First-principles data

r2SCAN meta-GGA run on monoclinic MgCdZn2S4 (Cm, #8) finished: mean distance from Cd to its 4 nearest neighbours = 2.524 Å, mean distance from Mg to its 4 nearest neighbours = 2.448 Å
r2SCAN meta-GGA run on monoclinic Cd2HgZnTe4 (Pm, #6) finished: mean distance from Cd to its 4 nearest neighbours = 2.822 Å, mean distance from Hg to its 4 nearest neighbours = 2.840 Å
HSE06 hybrid DFT run on Zn2Cd4Te5Se (Cm) finished: mean distance from Cd to its 4 nearest neighbours = 2.799 Å, mean distance from Zn to its 4 nearest neighbours = 2.664 Å
r2SCAN meta-GGA run on Cd2Hg2SSeTe2 (Amm2) finished: mean distance from Cd to its 4 nearest neighbours = 2.723 Å
HSE06 hybrid DFT run on monoclinic Zn5CdTe5Se (Cm, #8) finished: mean distance from Cd to its 4 nearest neighbours = 2.753 Å, mean distance from Zn to its 4 nearest neighbours = 2.646 Å
r2SCAN meta-GGA run on monoclinic MgCdSe2 (Cm, #8) finished: mean distance from Cd to its 4 nearest neighbours = 2.654 Å, mean distance from Mg to its 4 nearest neighbours = 2.578 Å
HSE06 hybrid DFT run on triclinic Zn3CdSb8 (P1, #1) finished: mean distance from Cd to its 4 nearest neighbours = 2.815 Å
r2SCAN meta-GGA run on triclinic Mg2Zn3CdO6 (P1, #1) finished: mean distance from Cd to its 4 nearest neighbours = 2.175 Å
r2SCAN meta-GGA run on monoclinic ZnCdHg2SeS2Te (Pm, #6) finished: mean distance from Cd to its 4 nearest neighbours = 2.633 Å, mean distance from Zn to its 4 nearest neighbours = 2.504 Å
r2SCAN meta-GGA run on monoclinic BeCd3Te4 (Cm, #8) finished: mean distance from Cd to its 4 nearest neighbours = 2.819 Å, mean distance from Be to its 4 nearest neighbours = 2.551 Å
r2SCAN meta-GGA run on Cd4HgSSeTe3 (Cm) finished: mean distance from Cd to its 4 nearest neighbours = 2.730 Å, mean distance from Hg to its 4 nearest neighbours = 2.821 Å